Calculated properties

At the DFT-LDA level, tetragonal ordered Ti2Ge0.5Si0.5 in P4/mcc shows a density of states N(E) averaged over approximately EF ± 0.4 eV of 0.712 states/eV per atom.
At the hybrid DFT (HSE06) level, a (100)-oriented monoclinic PdV5 surface in C2/m (film thickness 17.7 Å) shows a calculated energy band gap of 0.00 eV.